First-principles data

Calculations on the transition state for the gas-phase reaction of MoCl<sub>5</sub> with Si(NH<sub>2</sub>)(OSiH<sub>3</sub>)<sub>3</sub> to give Mo(NHSi(OSiH<sub>3</sub>)<sub>3</sub>)Cl<sub>4</sub> and HCl (doublet path; second reactant: a molecular model of an amino group on oxide; surface modeled: silicon oxynitride) with ωB97X-D3(BJ) yield a breaking molybdenum–chlorine bond distance of 2.76 Å, a Mayer bond order of the breaking Mo–Cl bond of 0.50, a breaking hydrogen–nitrogen bond distance of 1.52 Å, a Mayer bond order of the breaking H–N bond of 0.16, a distance between the Mo and N atoms of the bond being made of 2.00 Å and a Mayer's bond order for the nascent molybdenum-nitrogen bond of 0.86.
Calculations on the transition state of the gas-phase silylation MoOCl4 + SiH2Cl2 → MoO(SiHCl2)Cl3 + HCl (singlet path) with ωB97X-V yield a breaking molybdenum–chlorine bond distance of 2.66 Å, a Mayer bond order of the breaking Mo–Cl bond of 0.58, a breaking hydrogen–silicon bond distance of 1.76 Å, a Mayer bond order of the breaking H–Si bond of 0.33, a distance between the Mo and Si atoms of the bond being made of 2.89 Å and a Mayer's bond order for the nascent molybdenum-silicon bond of 0.50.
Calculations on gaseous MoCl(OH)4 with PBE0-D3(BJ) yield a distance from the central Mo to the ligand Cl atom of 2.413 Å, a r<sub>min</sub>(Mo–O), centre to ligand of 1.852 Å, an upper end of the range of central Mo to ligand O distances of 1.870 Å, an IAO partial charge of the central Mo atom of 1.77 e and a Bader partial charge on the Mo centre of 2.58 e.
With ωB97X-D3(BJ), we obtain for gaseous MoCl3(PMe3)⁺ (triplet, cation of: trichloro(trimethylphosphine)molybdenum) a centre-to-ligand Mo–Cl distance of 2.205 Å, a Mo-P internuclear distance of 2.394 Å, a minimum Cl-Mo-Cl angle of 119 degrees, a maximum Cl-Mo-Cl angle of 120 degrees and a θ_Cl-Mo-P of 94 degrees.
With ωB97X-D3(BJ), we obtain for the gas-phase complex formed by MoOCl<sub>4</sub> and SiF(OH)(OSiH<sub>3</sub>)<sub>2</sub> before they react to give MoO(OSiF(OSiH<sub>3</sub>)<sub>2</sub>)Cl<sub>3</sub> with loss of HCl (singlet; second reactant: a molecular model of a silanol beside a fluoride; surface modeled: silica) a Mo-Cl internuclear distance for the bond broken in going from reactants to products of 2.30 Å, a bond order (Mayer) of the Mo–Cl bond broken on going from reactants to products of 1.05, a H-O internuclear distance for the bond broken in going from reactants to products of 0.97 Å, a bond order (Mayer) of the H–O bond broken on going from reactants to products of 0.90, a Mo–O separation for the bond created by the reaction of 2.42 Å and a Mayer bond order of the Mo–O bond formed in the reaction of 0.20.
With ωB97X-D3(BJ), we obtain for the vapor-phase conversion of MoCl<sub>5</sub> and Si<sub>2</sub>H<sub>6</sub> into MoHCl<sub>4</sub> and SiH<sub>3</sub>SiH<sub>2</sub>Cl by exchange of ligands a length of the reacting Mo–Cl bond in the first reactant of 2.28 Å, a MBO of the reacting Mo–Cl bond in reactant 1 of 1.13, a Hirshfeld charge of Mo in the first reactant of 0.65 e, a d(Si–H) of the reacting bond in the second reactant of 1.49 Å, a Mayer's bond order for the reacting silicon-hydrogen bond in the second-listed reactant of 0.95 and a Si Hirshfeld charge (reaction site, second reactant) of 0.2 e.
With ωB97X-D3(BJ), we obtain for the gas-phase reaction MoCl5 + Si(NH2)4 → Mo(NH2)Cl4 + SiCl(NH2)3 (second reactant: a molecular model of an amino group; surface modeled: silicon nitride) a length of the reacting Mo–Cl bond in the first reactant of 2.28 Å, a MBO of the reacting Mo–Cl bond in reactant 1 of 1.13, a Hirshfeld charge of Mo in the first reactant of 0.65 e, a d(Si–N) of the reacting bond in the second reactant of 1.72 Å, a Mayer's bond order for the reacting silicon-nitrogen bond in the second-listed reactant of 1.18 and a charge on the silicon centre in the second reactant by Hirshfeld partitioning of 0.46 e.
With ωB97X-D3(BJ), we obtain for gaseous MoCl(OH)⁻ (sextet, anion of: chloro(hydroxo)molybdenum) a Mo-Cl internuclear distance of 2.474 Å, a Mo-O internuclear distance of 2.060 Å and a θ_Cl-Mo-O of 173 degrees.
With ωB97X-D3(BJ), we obtain for the pre-reactive complex for MoCl<sub>5</sub> + cyclo-(OSiH<sub>2</sub>OSiH<sub>2</sub>) → Mo(OSiH<sub>2</sub>OSiH<sub>2</sub>Cl)Cl<sub>4</sub> (gas phase) (doublet; second reactant: a molecular model of a siloxane ring of two Si; surface modeled: silica) a Mo-Cl internuclear distance for the bond broken in going from reactants to products of 2.31 Å, a bond order (Mayer) of the Mo–Cl bond broken on going from reactants to products of 1.03, a Si-O internuclear distance for the bond broken in going from reactants to products of 1.71 Å, a bond order (Mayer) of the Si–O bond broken on going from reactants to products of 0.81, a Mo–O separation for the bond created by the reaction of 2.15 Å and a Mayer bond order of the Mo–O bond formed in the reaction of 0.29.
Calculations on gaseous MoOCl3 with PBE0-D3(BJ) yield a central Mo to ligand Cl bond distance of 2.248 Å, a central Mo to ligand O bond distance of 1.642 Å, an IAO partial charge of the central Mo atom of 1.36 e and a Bader atomic charge at the Mo centre of 2.18 e.
With PBE0-D3(BJ), we obtain for gaseous MoCl5Br a distance from the central Mo to the ligand Cl atom of 2.280 Å, a distance from the central Mo to the ligand Br atom of 2.432 Å, an IAO partial charge of the central Mo atom of 1.23 e and a Bader partial charge on the Mo centre of 2.28 e.
With ωB97X-D3(BJ), we obtain for gaseous MoCl(PMe3)⁺ (quintet, cation of: chloro(trimethylphosphine)molybdenum) a Mo-Cl internuclear distance of 2.241 Å, a Mo-P internuclear distance of 2.450 Å and a θ_Cl-Mo-P of 94 degrees.
Calculations on the transition state of the gas-phase reaction MoCl5 + cyclo[NHSiH2NHSiH2] → Mo(cyclo[NSiH2NHSiH2])Cl4 + HCl (doublet path; second reactant: a molecular model of a silazane ring of two Si; surface modeled: silicon nitride) with ωB97X-D3(BJ) yield a breaking molybdenum–chlorine bond distance of 2.72 Å, a Mayer bond order of the breaking Mo–Cl bond of 0.55, a breaking hydrogen–nitrogen bond distance of 1.42 Å, a Mayer bond order of the breaking H–N bond of 0.20, a distance between the Mo and N atoms of the bond being made of 1.96 Å and a Mayer's bond order for the nascent molybdenum-nitrogen bond of 0.84.
With ωB97X-D3(BJ), we obtain for the transition state of the gas-phase silylation MoOCl4 + Si2Cl6 → MoO(SiCl3)Cl3 + SiCl4 (singlet path) a breaking molybdenum–chlorine bond distance of 2.71 Å, a Mayer bond order of the breaking Mo–Cl bond of 0.43, a scissile Si–Si bond length of 2.78 Å, a Si-Si Mayer bond order (breaking bond) of 0.48, a distance between the Mo and Si atoms of the bond being made of 3.26 Å and a Mayer's bond order for the nascent molybdenum-silicon bond of 0.23.